DFT results

Crystal & Symmetry & Functional & per-atom electron population of the occupied Rb(4p) states & DOS-weighted average of E − E_VBM over occupied Rb 4p states [eV] & per-atom electron population of the occupied Hg(5d) states & DOS-weighted average of E − E_VBM over occupied Hg 5d states [eV] & per-atom electron population of the occupied Tc(4d) states & DOS-weighted average of E − E_VBM over occupied Tc 4d states [eV] \\
\hline
Rb2HgTcCl6 & C2/m & r²SCAN+rVV10 & 6.0 & -9.58 & 10 & -4.14 & 5.1 & -3.14 \\